First-principles data

monoclinic HfO2 in P21/c, Sn on Hf's site next to interstitial Cu, charge 0, spin 1/2, about C1 symmetry, nucleus: Sn with 5 O at 2.03 to 2.21 Å and 1 Cu at 2.45 Å, part of the defect and with the most spin; r2SCAN on HSE06 geometries (remark: this charge is never the stable one); Voronoi spin population of the atom: 0.333 electrons